Computed values

crystal; system; method; remark; segregation energy at the most stable site, relative to a substitutional site in bulk Ru (negative = favorable segregation) [eV]
Ta at the (10-11)[1-210] symmetric tilt grain boundary in hcp Ru; one solute atom per 0.66 nm²; r2SCAN; this method missed its lab check; -0.37